DFT-r2SCAN predicts that K2Ca2Si2O7 (space group P-31m) has an energy spacing of the two uppermost valence bands of 0.00 eV.

DFT-r2SCAN predicts that Bi2SnF8 (space group C2/m) has an energy spacing of the two uppermost valence bands of 0.43 eV.

r²SCAN+rVV10 gives the thallium calcium bismuth chloride TlCaBiCl6 (space group P-31c) an energy spacing of the two uppermost valence bands of 0.16 eV.

DFT-r2SCAN predicts that the rubidium thallium lead oxide Rb3Tl3PbO8 (space group R-3m) has an energy spacing of the two uppermost valence bands of 0.00 eV.

r²SCAN+rVV10 predicts that lead diselenide (space group Pnnm) has an energy spacing of the two uppermost valence bands of 0.75 eV.

r²SCAN+rVV10 predicts that C11H9FN2O3 (space group P-1) has an energy spacing of the two uppermost valence bands of 0.20 eV.

r²SCAN+rVV10 predicts that the barium phosphide Ba11P10 (space group Immm) has an energy spacing of the two uppermost valence bands of 0.00 eV.

r²SCAN+rVV10 predicts that Sr2SBr2 (space group P-3m1) has an energy spacing of the two uppermost valence bands of 0.05 eV.

r²SCAN+rVV10 gives BaBiS3 (space group P212121) an energy spacing of the two uppermost valence bands of 0.00 eV.

r²SCAN+rVV10 predicts that BaAu2GeSe2S2 (space group C2) has an energy spacing of the two uppermost valence bands of 1.15 eV.

DFT-r2SCAN predicts that Sr2PdHfO6 (space group Fm-3m) has an energy spacing of the two uppermost valence bands of 0.00 eV.

r²SCAN+rVV10 gives C8H8Cu2N8 (space group P2_1/c) an energy spacing of the two uppermost valence bands of 0.00 eV.